DFT results

[EAM (force field)] AgPt (P4/mmm) (remark: doubtful: the cell and its end members may not have kept one structure): enthalpy of mixing ΔH_mix with respect to pure Fm3̄m silver and Fm3̄m platinum = 241.3 meV atom⁻¹